Calculated properties

With PET-OMat-S (machine-learned potential), we obtain for TiRh4Zn2Mg (P4/mmm) a shear modulus (Hill average) of 72.44 GPa, a Young's modulus (Hill average) of 188.8 GPa, an elastic constant C11 of 268.0 GPa, an elastic constant C12 of 92.06 GPa, an elastic constant C13 of 124.0 GPa and an elastic constant C33 of 224.0 GPa.
Calculations on Al5NPAs3 (Cm) with PET-OMat-S (machine-learned potential) yield a shear modulus (Hill average) of 47.49 GPa, a Young's modulus (Hill average) of 119.0 GPa, a highest zone-centre vibration of the computed cell of 628.8 cm⁻¹, a Poisson's ratio (Hill average) of 0.253, a Vickers hardness (empirical estimate) of 7.171 GPa and a longitudinal speed of sound in a polycrystal of 6.489 km/s.
Calculations on Li₃PS₃ (R3m, no. 160) with DFT-PBEsol yield a shear modulus (Hill average) of 10.62 GPa, a Young's modulus (Hill average) of 28.73 GPa, an elastic constant C11 of 49.44 GPa, an elastic constant C12 of 19.62 GPa and an elastic constant C13 of 26.96 GPa.
Calculations on Be₂Si₂BiSb₃ (C2, no. 5) with PET-OMAD-S (machine-learned potential) yield a shear modulus (Hill average) of 33.44 GPa, a Young's modulus (Hill average) of 83.48 GPa, a highest zone-centre vibration of the computed cell of 501.0 cm⁻¹, an energy of mixing from BeSiSb2 and BeSiBi2 in the I-42d structure of 2.404 meV/atom, a Poisson's ratio (Hill average) of 0.248 and a longitudinal speed of sound in a polycrystal of 4.282 km/s.